Crystal & Space group & Case & Functional & Remark & Result \\
\hline
K4ZnSeS2 & P21/c & - & DFT-HSE06 & - & computed lowest direct bandgap 2.88 eV; mass per unit volume 2.49 g cm⁻³; decomposition energy (negative if stable) 59 meV/atom \\
ScNbB4 & P6/mmm & - & DFT-r2SCAN & - & formation enthalpy -0.9 eV atom⁻¹ \\
Ba3ZrSnO6 & R-3c & - & an independent-particle absorption spectrum (r2SCAN, shifted to HSE06's gap) & - & computed energy of the absorption threshold above the fundamental gap 0.03 eV; optical anisotropy Δn (589 nm) 0.026; index of refraction n for 589 nm light 2.33 \\
ordered Hg$_{0.5}$Zn$_{0.5}$Se & #122 & - & DFT-HSE06 & - & computed E$_g$ 1.0 eV \\
H2 N12 Ni3 Sc12 & #11 & - & DFT-r2SCAN & - & volume 11 A^3/atom \\
Ba1 Cd1 P2 Zn1 & #156 & - & DD-r2SCANH with spin-orbit coupling & - & E$_g$^dir − E$_g$ (DD-r2SCANH) 0.00 eV \\
O12 Tl5 V3 & #230 & - & r2SCAN+U & - & formation enthalpy -1.7 eV atom⁻¹ \\
Cu1 O4 Pd3 & #53 & temperature: 300 & Boltzmann equation in the hybrid HSE06 & without scattering by spins & average lattice thermal conductivity at 300 K (HSE06) 72.4 W m-1 K-1; smallest eigenvalue of κ$_{lat}$ (HSE06, phonon BTE, T = 300 K) 66.80 W m-1 K-1; κ$_L$,max/κ$_L$,min at 300 K (HSE06, BTE) 1.14 \\
Ca4LaBiTe4 & I4/m & - & DFT-r2SCAN & - & volume 34 A^3/atom \\
PtAg3 & Pm-3m & compare: mixture & PBEsol against the same mixture relaxed again & - & formation energy with respect to competing phases (PBEsol) 41 meV/atom \\
Br2 C3 Nb4 & #164 & - & vdW-DF3-opt2 & - & volume 15 A^3/atom \\
Mo2Tc2C & R-3m & (01-15) surface & DFT-r2SCAN & - & γ$_{surf}$ 1.7 J/m^2 \\
Ag2 Si1 Te4 Zn1 & #121 & - & DFT-r2SCAN & - & computed E$_g$ 0.5 eV \\
C4 Sr1 W4 & #87 & spin-orbit: if heavy & the Boltzmann equation for a metal (on r2SCAN's electron-phonon coupling, with PBEsol's spin-orbit correction) & - & electron-phonon resistivity ρ$_e$-ph at T = 300 K 110.54 μΩ cm; r2SCAN electron-phonon resistivity at 300 K in the lowest-resistivity direction, including any SOC correction 78.97 μΩ cm; resistivity along the most resistive direction divided by that along the least resistive (r²SCAN, any spin-orbit correction included) 1.75; electron MFP at 300 K 2.1 nm; Drude relaxation time at 300 K (r2SCAN, with any spin-orbit correction) 5.2 fs; line resistivity at 8 nm linewidth and 300 K (square cross-section, r2SCAN with any spin-orbit coupling correction) 88.2 μΩ cm \\
Rb4Hf4Ge3O16 & Pc & - & r2SCANh & - & computed E$_g$ 4.8 eV \\
Ge1 Sc2 Se4 & #166 & - & r2SCAN+rVV10 & - & mass per unit volume 4.79 g cm⁻³; decomposition energy (negative if stable) 96 meV/atom; E$_{coh}$ 4.71 eV atom⁻¹ \\